DFT results

r2SCAN run on nickel zinc germanide Ni5ZnGe2 [Pmm2] finished: average volume per atom = 11.4 Å^3/atom